PET-OMAD-S (machine-learned potential) run on AgLa2Y [P4/mmm] finished: formation energy from the elements = -0.03 eV/atom
r²SCAN run on ordered Cd₀.₅Hg₀.₂₅Zn₀.₂₅Se [P3m1], constrained to the Cd₂HgZnS₄ lattice finished: theoretical Eg (direct) = 0.845 eV
PBEsol run on CsAgSe (cesium silver selenide) [P4/nmm] (remark: without LO-TO splitting) finished: top zone-centre optical mode = 136 cm-1
PBEsol run on AgAsO₄Pb [P-1] finished: formation energy from the elements = -1.08 eV/atom
r²SCAN run on B2 InY finished: intrinsic resistivity at 300 K = 29.0 μΩ cm
PET-MAD-S 1.6+D3(BJ) (machine-learned potential) run on Al₂Te₃ (aluminum telluride) [P3m1] finished: cell volume per atom = 29.3 Å^3/atom
r²SCAN run on TiSe (titanium selenide) [P6₃/mmc], [0001] axis strained uniaxially by -0.5% finished: lowest zone-centre optic mode frequency (negative when imaginary) = 171.3 cm-1
HSE06 run on KCuC₂ (potassium copper carbide) [P4/mmm] finished: theoretical band-gap energy = 3.03 eV
r²SCAN run on MgIr2Ga [Fm-3m] (remark: without LO-TO splitting) finished: top zone-centre optical mode = 349 cm-1
r²SCAN run on Cu3VS3Se [R3m], +1.5% uniaxial strain along [11-20] (remark: without LO-TO splitting) finished: top zone-centre optical mode = 446 cm-1
HSE06 run on KPH2 [Imm2] (remark: without LO-TO splitting) finished: top zone-centre optical mode = 2354 cm-1
MS2 run on Hf4N3 [I4/mmm] (remark: doubtful: it includes the strain energy of another functional's geometry) finished: formation energy from the elements = -1.59 eV/atom
GFN1-xTB (tight binding) run on ordered Ga₀.₅Al₀.₅As [P3m1], +1.5% equibiaxial strain in (0001), other strain components zero finished: strain energy Es = 4.622 meV per atom, average in-plane normal stress (+ tensile, − compressive) = 2.062 GPa
r2SCAN+rVV10 run on Lu₂CoNi₃ intermetallic [R-3m] finished: DOS near EF (about ±0.2 eV) = 0.689 states/eV per atom, electron spin polarization in an energy window around EF = -27.62 %, maximum local spin moment = 1.593 μ_B
PBEsol run on Cd4MgSeTe4 [I-4m2] finished: harmonic mean of the directional hole effective masses = 0.203 m_0, modulus of rigidity (Hill average) = 13.66 GPa, E_VRH = 36.97 GPa, C11 = 65.00 GPa, C12 = 25.41 GPa
r2SCAN+D3(BJ) run on BiAlO₃ (bismuth aluminum oxide) [R-3], constrained to the BiGaO₃ lattice finished: theoretical Eg (direct) = 3.730 eV
PET-OMat-S (machine-learned potential) run on Nb5In [P4/mmm], +3.6% biaxial strain in the (001) plane finished: lowest zone-centre optic mode frequency (negative when imaginary) = 68.49 cm-1
SCAN+rVV10 run on Mg₂OS₅ScW [P1] finished: DOS near EF (about ±0.4 eV) = 0.276 states/eV per atom
LDA run on Ge₇Sb [R3m] (remark: doubtful) finished: DOS near EF (about ±0.4 eV) = 0.597 states/eV per atom
r²SCAN run on AsHf₄N₂Sb [P-6m2] finished: density ρ = 12.16 g/cm3, average nearest-neighbor distance = 2.423 angstrom, unit-cell edge length a = 3.428 angstrom, c lattice constant = 12.60 angstrom, mean bond length between the Hf site and its 3 nearest neighbours = 2.295 angstrom
LDA run on TlGaAl₃As₅ (thallium gallium aluminum arsenide) [Imm2] finished: formation energy from the elements = -0.32 eV/atom
PBEsol run on Ag2CuIn [P4/mmm] finished: C13 = 96.00 GPa, C33 = 135.2 GPa, C44 = 45.32 GPa, νH = 0.380
PBEsol run on InGa3P2As2 [R3m] (remark: without LO-TO splitting) finished: top zone-centre optical mode = 357 cm-1
PBEsol run on LaYAl₂In₂ intermetallic [P-3m1], constrained to the LaYZn₂In₂ lattice finished: DOS near EF (about ±0.2 eV) = 0.499 states/eV per atom, Drude ħω_p (rms average over x, y and z) = 3.897 eV, in-plane Drude plasma frequency = 3.501 eV, bare c-axis plasma frequency ωp,c = 4.586 eV, direction-averaged ρλ = 17.83 10⁻¹⁶ Ω m², basal-plane ρλ = 22.01 10⁻¹⁶ Ω m²